Ba$_{5}$Al$_{5}$P (space group P-6m2); r2SCAN; field gradient Vzz (P) -1.72 ×10²¹ V/m²; field gradient's asymmetry (P) 0.00
K$_{4}$ZnPu$_{3}$O$_{12}$ (space group Im-3m); r²SCAN+U; field gradient Vzz (K) 0.40 ×10²¹ V/m²; field gradient's asymmetry (K) 0.82; quadrupole coupling size (K) 0.577 MHz; highest NQR line (K) 0.319 MHz; field gradient Vzz (Zn) -1.45 ×10²¹ V/m²; field gradient's asymmetry (Zn) 0.09
Cu$_{4}$NiSe$_{4}$ (space group I-42m); r2SCAN; field gradient Vzz (Ni) 0.53 ×10²¹ V/m²; field gradient's asymmetry (Ni) 0.26; quadrupole coupling size (Ni) 2.06 MHz; highest NQR line (Ni) 1.04 MHz; field gradient Vzz (Se) 9.85 ×10²¹ V/m²; field gradient's asymmetry (Se) 0.13
Rb4MoF10 (space group Cm); r2SCAN; field gradient Vzz (Mo) 8.41 ×10²¹ V/m²; field gradient's asymmetry (Mo) 0.19; quadrupole coupling size (Mo) 4.48 MHz; highest NQR line (Mo) 1.33 MHz
Ca$_{2}$LaAu$_{2}$ (space group Pmmn); r2SCAN; field gradient Vzz (La) 3.68 ×10²¹ V/m²; field gradient's asymmetry (La) 0.81; quadrupole coupling size (La) 18.3 MHz; highest NQR line (La) 3.65 MHz
CsLaTiS$_{4}$ (space group P2$_{1}$/m); r²SCAN+rVV10; field gradient Vzz (Cs) 5.25 ×10²¹ V/m²; field gradient's asymmetry (Cs) 0.36; quadrupole coupling size (Cs) 0.436 MHz; highest NQR line (Cs) 0.092 MHz; field gradient Vzz (La) 10.0 ×10²¹ V/m²; field gradient's asymmetry (La) 0.50
Ca$_{3}$LaRh$_{8}$ (space group R3m); r2SCAN; field gradient Vzz (La) 0.64 ×10²¹ V/m²; field gradient's asymmetry (La) 0.00; quadrupole coupling size (La) 3.19 MHz; highest NQR line (La) 0.685 MHz
MnCrNbO6 (space group P42nm); r²SCAN+U; field gradient Vzz (Mn) -0.68 ×10²¹ V/m²; field gradient's asymmetry (Mn) 0.04; quadrupole coupling size (Mn) 5.45 MHz; highest NQR line (Mn) 1.63 MHz; field gradient Vzz (Cr) 0.77 ×10²¹ V/m²; field gradient's asymmetry (Cr) 0.03
CsSnTaS5 (space group P-1); r²SCAN+rVV10; field gradient Vzz (Ta) -7.76 ×10²¹ V/m²; field gradient's asymmetry (Ta) 0.67; quadrupole coupling size (Ta) 595 MHz; highest NQR line (Ta) 122 MHz
CsKBaCdBi$_{2}$ (space group Pmc2$_{1}$); r²SCAN+rVV10; field gradient Vzz (Cs) -8.67 ×10²¹ V/m²; field gradient's asymmetry (Cs) 0.85; quadrupole coupling size (Cs) 0.719 MHz; highest NQR line (Cs) 0.142 MHz; field gradient Vzz (K) -0.95 ×10²¹ V/m²; field gradient's asymmetry (K) 0.54
Au$_{2}$Zn$_{8}$Ga (space group C2/m); r2SCAN; field gradient Vzz (Ga) -7.89 ×10²¹ V/m²; field gradient's asymmetry (Ga) 0.68; quadrupole coupling size (Ga) 32.6 MHz; highest NQR line (Ga) 17.5 MHz
La$_{4}$MgZn$_{2}$Ga (space group R-3m); r2SCAN; field gradient Vzz (Mg) -0.25 ×10²¹ V/m²; field gradient's asymmetry (Mg) 0.00; quadrupole coupling size (Mg) 1.19 MHz; highest NQR line (Mg) 0.357 MHz; field gradient Vzz (Zn) 0.38 ×10²¹ V/m²; field gradient's asymmetry (Zn) 0.00
Cu5PS4Cl2 (space group Amm2); r2SCAN; field gradient Vzz (P) 0.57 ×10²¹ V/m²; field gradient's asymmetry (P) 0.28; field gradient Vzz (Cl) -8.92 ×10²¹ V/m²; field gradient's asymmetry (Cl) 0.30; quadrupole coupling size (Cl) 17.6 MHz; highest NQR line (Cl) 8.94 MHz
Sc2CoNiGa (space group Imm2); r2SCAN; field gradient Vzz (Sc) -2.13 ×10²¹ V/m²; field gradient's asymmetry (Sc) 0.87; quadrupole coupling size (Sc) 11.3 MHz; highest NQR line (Sc) 2.22 MHz; field gradient Vzz (Co) 3.91 ×10²¹ V/m²; field gradient's asymmetry (Co) 0.63
SrHfBi$_{3}$ (space group Pbcm); r²SCAN+rVV10; field gradient Vzz (Sr) -1.63 ×10²¹ V/m²; field gradient's asymmetry (Sr) 0.08; quadrupole coupling size (Sr) 12.0 MHz; highest NQR line (Sr) 2.00 MHz; field gradient Vzz (Hf) -15.4 ×10²¹ V/m²; field gradient's asymmetry (Hf) 0.02
Nb$_{2}$WGa$_{2}$ (space group P4/mbm); r2SCAN; field gradient Vzz (Ga) -2.73 ×10²¹ V/m²; field gradient's asymmetry (Ga) 0.09; quadrupole coupling size (Ga) 11.3 MHz; highest NQR line (Ga) 5.65 MHz